DFT results

SrAg2GeS4 in I222, no. 23, positive charge carriers (holes) / HSE06 + SOC / thermopower at 600 K for a doping level of 1e+18 cm⁻³ 484 μV/K / thermopower at 600 K for a doping level of 1e+19 cm⁻³ 288 μV/K / thermopower at 600 K for a doping level of 1e+20 cm⁻³ 118 μV/K
Li2BeSiO4 in C222_1, no. 20 / r²SCAN / stiffness matrix element C11 196 GPa / stiffness matrix element C12 48.0 GPa / stiffness matrix element C13 82.4 GPa / stiffness matrix element C22 202 GPa / stiffness matrix element C23 87.8 GPa / stiffness matrix element C33 214 GPa
Ni2In-type CaF2 in P6_3/mmc, no. 194, positive charge carriers (holes) / r²SCAN + SOC / thermopower at 900 K for a doping level of 1e+18 cm⁻³ 839 μV/K / thermopower at 900 K for a doping level of 1e+19 cm⁻³ 641 μV/K / thermopower at 900 K for a doping level of 1e+20 cm⁻³ 443 μV/K / thermopower at 900 K for a doping level of 1e+21 cm⁻³ 251 μV/K
Nb3O5 in Cc / PBEsol+U / maximum longitudinal piezoelectric modulus e 0.79 C/m² / maximum longitudinal piezoelectric coefficient d33* 6.2 pC/N / largest piezoelectric shear constant d 13.0 pC/N / abs(dh) 2.1 pC/N / longitudinal g_max 46.0 mV m/N / (k_t²)_max 1.4 %
ZrSe5 in Cmcm, no. 63, electron carriers / HSE06 + SOC / thermopower at 300 K for a doping level of 1e+18 cm⁻³ -342 μV/K / thermopower at 300 K for a doping level of 1e+19 cm⁻³ -203 μV/K / thermopower at 300 K for a doping level of 1e+20 cm⁻³ -64 μV/K / thermopower at 300 K for a doping level of 1e+21 cm⁻³ -12 μV/K
BaVOF4 in Fdd2 / r²SCAN+U and HSE06 / maximum thickness-shear electromechanical coupling coefficient k² 3.8 % / highest e31,f under substrate clamping 0.46 C/m² / max. energy harvesting FoM 1.4 GPa
Ca2CrSbO6 in P2_1/c, no. 14, 600 K / r²SCAN+U / κL along a in a single 100 nm grain 3.2 W/(m K) / κL along b in a single 100 nm grain 3.2 W/(m K) / lattice thermal conductivity κL of an individual 100 nm crystallite along the c axis 3.3 W/(m K)
calcite-type VBO3 / r²SCAN+U (remark: without LO-TO splitting) / highest Γ-point phonon frequency 1214 cm^-1